First-principles data

* Si3N4, recoiling N atom, β-Si3N4 structure, off the threefold axes, bonded to 3 Si, 182-atom cell at 0 K, kicked along [-0.17 0.03 0.14 1], 56° from pointing at a bonded neighbour, on a line that passes 1.4 Å from the Si atom 1.0 Å ahead, one trajectory after a recoil of 20.6 eV: r²SCAN molecular dynamics kinetic energy of the struck atom (at 2.67 fs) 18.52 eV, kinetic energy of the struck atom (at 4.02 fs) 16.71 eV, kinetic energy of the struck atom (at 5.41 fs) 14.99 eV, kinetic energy of the struck atom (at 7.64 fs) 12.77 eV, kinetic energy of the struck atom (at 11.77 fs) 9.51 eV, kinetic energy of the struck atom (at 17.56 fs) 8.23 eV
* SiGe (F-43m), germanium recoil atom, primary knock-on atom with 4 bonds to Si, given 17.2 eV of kinetic energy along [0.32 -0.48 1], 26° from head-on with a bonded neighbor, aimed 1.1 Å wide of the Si atom 2.2 Å ahead, one 144-atom simulation at 0 K: r²SCAN molecular dynamics kinetic energy of the struck atom (at 668.33 fs) 0.57 eV, kinetic energy of the struck atom (at 996.23 fs) 0.04 eV
* AlN (P63mc), nitrogen recoil atom, B4 (wurtzite) structure, knock-on atom with 4 bonds to Al, 192-atom box at 0 K, knock-on direction [0.45 -1 0.55 0.56], 32° from aiming at a first neighbour, Al atom at forward distance 1.6 Å and lateral offset 1.0 Å, one simulation with 22.6 eV initial kinetic energy: r²SCAN molecular dynamics kinetic energy of the struck atom (at 293.5 fs) 0.03 eV
* Ge (Fd-3m), germanium recoil atom, individual trajectory, 144-atom cell, T = 0 K, struck atom bound to 4 Ge atoms and given 32.6 eV of kinetic energy, directed about 3° from [110] and 37° from the direction of a bonding partner, Ge atom 4.0 Å forward along the recoil axis at a lateral offset of 0.2 Å: r²SCAN molecular dynamics kinetic energy of the struck atom (at 6.09 fs) 30.68 eV, kinetic energy of the struck atom (at 8.6 fs) 28.76 eV, kinetic energy of the struck atom (at 12.54 fs) 25.10 eV, kinetic energy of the struck atom (at 18.22 fs) 22.22 eV, kinetic energy of the struck atom (at 27.14 fs) 19.58 eV, kinetic energy of the struck atom (at 39.27 fs) 12.54 eV
* Al2O3, oxygen recoil atom, corundum structure, PKA coordinated by 4 Al, 190-atom supercell at 0 K, recoil direction [0.96 -1 0.04 0.74], 29° from the direction to a bonded neighbor, impact parameter 0.8 Å with the O atom 2.6 Å ahead, single trajectory, PKA energy 46.9 eV: r²SCAN molecular dynamics kinetic energy of the struck atom (at 28.35 fs) 1.90 eV, kinetic energy of the struck atom (at 42.49 fs) 1.23 eV, kinetic energy of the struck atom (at 63.22 fs) 0.55 eV, kinetic energy of the struck atom (at 92.59 fs) 0.84 eV, kinetic energy of the struck atom (at 139.61 fs) 1.08 eV, kinetic energy of the struck atom (at 211.01 fs) 0.15 eV
* Si (Fd-3m), silicon recoil atom, primary knock-on atom with 4 bonds to Si, given 14.3 eV of kinetic energy along [0.83 -0.98 -1], 5° from head-on with a bonded neighbor, aimed 0.2 Å wide of the Si atom 2.4 Å ahead, one 144-atom simulation at 0 K: r²SCAN molecular dynamics kinetic energy of the struck atom (at 3.43 fs) 13.22 eV, kinetic energy of the struck atom (at 5.84 fs) 10.64 eV, kinetic energy of the struck atom (at 8.62 fs) 5.87 eV, kinetic energy of the struck atom (at 12.44 fs) 0.91 eV, kinetic energy of the struck atom (at 17.21 fs) 0.27 eV, kinetic energy of the struck atom (at 25.48 fs) 0.75 eV
* HfO2, oxygen recoil atom, monoclinic baddeleyite structure, axes a < b < c, β = 99°, bonded to 3 Hf, 192-atom cell at 0 K, kicked along [0.79 -1 0.68], 33° from pointing at a bonded neighbour, on a line that passes 1.0 Å from the O atom 2.6 Å ahead, one trajectory after a recoil of 29.7 eV: r²SCAN molecular dynamics kinetic energy of the struck atom (at 28.05 fs) 5.53 eV, kinetic energy of the struck atom (at 41.64 fs) 3.48 eV, kinetic energy of the struck atom (at 62.87 fs) 0.16 eV, kinetic energy of the struck atom (at 93.45 fs) 2.71 eV, kinetic energy of the struck atom (at 139.97 fs) 0.64 eV, kinetic energy of the struck atom (at 209.62 fs) 0.07 eV
* C (Fd-3m), carbon recoil atom, primary knock-on atom with 4 bonds to C, given 39.1 eV of kinetic energy along [-1 -0.52 -0.09], 43° from head-on with a bonded neighbor, aimed 0.8 Å wide of the C atom 2.4 Å ahead, one 184-atom simulation at 0 K: r²SCAN molecular dynamics kinetic energy of the struck atom (at 271.33 fs) 0.17 eV